Computed values

compound & space group & method & atomic volume [Å³ per atom] \\
\hline
triclinic SrLiAuGeS2Se2 & P1, #1 & HISS & 23.9 \\
monoclinic Al2HF5 & C2, #5 & r2SCAN meta-GGA & 10.4 \\
tetragonal Ir2ZnAl & P4/mmm, #123 & r2SCAN meta-GGA & 13.4 \\
tetragonal ZrTaRh2 & P4/mmm, #123 & r2SCAN meta-GGA & 16.8 \\